Simulation summary

Compound  Space group  Case  Method  Remark  Result
tetragonal Ti2TaNi  P4/mmm  -  SOGGA  doubtful: it relaxed to a cell whose proportions differ from the given one's by over 8%  lowest q = 0 optical phonon frequency ν_opt (minus sign if imaginary) 123.7 cm^-1
tetragonal Pd2Ni2GeSi  P4mm  neutral Pd vacancy defect (VPd) (next to 4 Ge, 4 Ni, 4 Pd and 1 Si), 24-atom host supercell  DFT-r2SCAN  -  DOS near EF (about ±0.4 eV) 0.248 states/eV per atom
tetragonal Ni8Cu(110) surface  I4/mmm  film thickness 10.4 Å  DFT-PBEsol  -  work function Φ 5.1 eV
La2MnIr3P4  P-4m2  Ti substituting for Mn, 1 in 4  r²SCAN+rVV10  -  DOS near EF (about ±0.4 eV) 0.376 states/eV per atom; spin polarization near the Fermi level 7.68 %; net μ_spin per cell 10.91 μB; maximum site-projected spin moment 3.747 μB
triclinic Hf7TiRu2  P1  -  DFT-r2SCAN  -  mean nearest-neighbour (NN) distance of hafnium for a coordination number of 14 3.155 Å
orthorhombic Ge2Si3C3  Amm2  neutral C vacancy defect (VC) (site 2 of 2), 32-atom host supercell  DFT (LDA)  -  DOS near EF (about ±0.4 eV) 0.152 states/eV per atom
monoclinic Sr2TaN3  C2/c  P at the N position (PN) (site 1 of 4), 1 out of 12  DFT-r2SCAN  -  energy of substitution 1.3 eV
monoclinic Ca2Cr3O8  C2/m  neutral Ca vacancy defect (VCa), 26 atoms per supercell, pure elements as reference  DFT-r2SCAN  -  E_f 7.9 eV
tetragonal K5AuI4  I4/mmm  -  HSEsol  -  theoretical minimum vertical band gap 3.582 eV; directional harmonic mean hole mass ⟨1/mh*⟩⁻¹ 4.771 m0
monoclinic RbO8(100) surface  C2/m  film thickness 14.0 Å  DFT-PBEsol  -  DOS near EF (about ±0.2 eV) 0.418 states/eV per atom
MgPdF6  R-3  (10-10) surface, 4.3 Å film  DFT-r2SCAN  -  conduction band minimum below the vacuum level 8.1 eV
monoclinic GaAl2PSb2(010) surface  Cm  film thickness 6.3 Å  r²SCAN+D3(BJ)-ATM  -  conduction band minimum below the vacuum level 4.9 eV
SrCoZnP  P4/nmm  -  DFT-PBEsol  -  lattice parameter a 3.707 Å; c 11.18 Å; crystallographic density Dx 5.252 g/cc; average distance from each atom to its closest neighbor 2.517 Å; minimum atomic pair distance r_min 2.201 Å
BSi2As  I-42d  (110) surface, 5.4 Å film  DFT-r2SCAN  -  work function Φ 4.6 eV
TaW3S4Se4  Cm  Sb substituting for Se (site 1 of 4), 12.5% Sb  OFR2  -  DOS near EF (about ±0.4 eV) 0.275 states/eV per atom
Sc2S3  R-3c  (10-10) surface, 7.4 Å film  DFT-HSE06  -  surface energy per unit area 0.5 J/m2
orthorhombic Fe3InSn2  Cmmm  -  DFT-PBEsol  not the ground state  DOS near EF (about ±0.4 eV) 0.677 states/eV per atom; spin polarization near the Fermi level -42.92 %; GH 68.48 GPa; polycrystalline Young's modulus (Hill) 172.7 GPa; elastic stiffness constant C11 224.0 GPa; elastic stiffness constant C12 93.92 GPa
tetragonal BaZnBiSb(100) surface  I4/mmm  film thickness 9.1 Å  HISS  -  DOS near EF (about ±0.2 eV) 0.161 states/eV per atom
orthorhombic MnFe3Co3  Fmm2  -  DFT (LDA)  doubtful: it includes the strain energy of another functional's geometry  ΔEf 0.1 eV/atom
LiNbO2  P63/mmc  Mn substituting for Li, 5.56% Mn  AM05  -  net μ_spin per cell 4.005 μB; maximum site-projected spin moment 4.026 μB
Hg7Se2Te5  P1  -  DFT (LDA)  -  theoretical E_gap (HOMO-LUMO) 0.000 eV
tetragonal MoNi2Al(110) surface  P4/mmm  film thickness 3.8 Å  WC  doubtful: it includes the strain energy of another functional's geometry  surface energy per unit area 2.2 J/m2
monoclinic Ga6P5Sb(010) surface  Cm  film thickness 17.6 Å  DFT (LDA)  doubtful: it includes the strain energy of another functional's geometry  surface energy per unit area 1.0 J/m2
Mg8LaZn4  I4/mmm  -  DFT-r2SCAN  doubtful  DOS near EF (about ±0.4 eV) 0.324 states/eV per atom
HfPtSi2  Pmn21  (010) surface, 17.1 Å film  r²SCAN+rVV10  -  work function Φ 3.9 eV
Nb4Co4Ga2SbAs  I-4  -  MACE-MPA-0 (machine-learned potential)  -  GH 75.08 GPa; polycrystalline Young's modulus (Hill) 197.3 GPa; max. Γ phonon freq. (computed cell) 250.0 cm^-1; Nb2Co2GaSb–Nb2Co2GaAs mixing energy (I-42d endmembers as reference) 2.591 meV atom⁻¹; Poisson's ratio (Voigt–Reuss–Hill average) 0.314; longitudinal wave velocity of the polycrystalline aggregate 5.873 km s⁻¹
BaAu2GeTe4  I222  (010) surface, 4.0 Å film  DFT-HSE06  -  theoretical bandgap 2.1 eV
rhombohedral Ti2HfNb2C5  R3m  Ta at the Nb position (TaNb) (site 2 of 2), 1 out of 8  DFT-HSE06  -  DOS near EF (about ±0.4 eV) 0.198 states/eV per atom
orthorhombic YNi4Al  Cmmm  -  r²SCAN+rVV10  -  DOS near EF (about ±0.4 eV) 0.615 states/eV per atom
monoclinic Cu3Au2Sn  C2  -  PET-OMAD-S (machine-learned potential)  -  GH 26.21 GPa; polycrystalline Young's modulus (Hill) 73.68 GPa; max. Γ phonon freq. (computed cell) 191.5 cm^-1; Au5Sn–Cu5Sn mixing energy (R32 endmembers as reference) -4.055 meV atom⁻¹; Poisson's ratio (Voigt–Reuss–Hill average) 0.406; longitudinal wave velocity of the polycrystalline aggregate 3.567 km s⁻¹
TiV5  -  (110)-oriented film, approx. thickness: 14 Å, orientation: {211} (parent cubic basis), substitution: Cr for outermost V  DFT-PBEsol  -  average distance from each atom to its closest neighbor 2.375 Å; thickness between the outermost atoms 12.57 Å; dNN between a substituted site and the rest of the film 2.145 Å
trigonal Nb3W2Mo4  P-3m1  Ag at the Mo position (AgMo) (next to 4 Nb and 4 W), 1 out of 16  HSEsol  -  DOS near EF (about ±0.4 eV) 0.443 states/eV per atom